Computed values

tetragonal Ru3 W1 (space group I4/mmm) / PBEsol / atomic volume: 13.9 Å³/atom
SrBi2HfS4O2 (space group P1) / PBEsol / atomic volume: 23.1 Å³/atom
tetragonal Eu1 Ru2 Si2 (space group I4/mmm) / HSE06 / atomic volume: 17.7 Å³/atom
cubic Li4 Os4 Pb3 Sn1 V4 (space group P-43m) / HSE06 / atomic volume: 15.1 Å³/atom
tetragonal Pd2 Rh1 V2 (space group I4/mmm) / PBEsol / atomic volume: 13.6 Å³/atom
orthorhombic Ag12 Au1 In3 (space group Fmm2) / MACE-MPA-0 (machine-learned potential) / atomic volume: 18.7 Å³/atom
tetragonal Ag1 Au1 Ga1 Ti1 (space group P4/nmm) / r2SCAN / atomic volume: 16.9 Å³/atom
NbSnTe2SSe (space group Pm) / rVV10 / atomic volume: 28.6 Å³/atom
orthorhombic Bi2 F2 O1 S1 (space group Pmc2_1) / r2SCAN / atomic volume: 17.7 Å³/atom
tetragonal Mo1 Nb4 (space group I4/m) / SevenNet-l3i5 (machine-learned potential) / atomic volume: 17.9 Å³/atom
orthorhombic Si1 Ti2 Zn5 (space group Pbam) / MACE-MPA-0 (machine-learned potential) / atomic volume: 14.6 Å³/atom
orthorhombic C2 N1 Ti3 (space group Immm) / SevenNet-0 (machine-learned potential) / atomic volume: 10.0 Å³/atom